Calculated properties

At the HSE06 on r2SCAN geometries level, an O atom (bonded to 3 In and 1 Zn at 2.06 to 2.19 Å) in a-InGaZnO4 obtained at a quenching rate of 270 K ps⁻¹ (non-defective cell, melt-quench realization 3) (remark: such values missed their lab check; a learned potential made the glass) shows a quadrupole coupling C_Q of ¹⁷O of 3.52 MHz.
At the r2SCAN meta-GGA level, an O atom (bonded to 2 In and 2 Zn; 3.86 Å from the defect) at an O vacancy (charge 0; the missing O was bonded to 2 In and 1 Ga; nearest metals In at 2.0 Å, In at 2.4 Å, Ga at 2.6 Å, Zn at 3.1 Å and In at 3.8 Å) in amorphous In-Ga-Zn oxide (In:Ga:Zn = 1:1:2) (remark: such values missed their lab check; a learned potential made the glass) shows a quadrupole coupling C_Q of ¹⁷O of 3.10 MHz and a field-gradient asymmetry η of 0.85.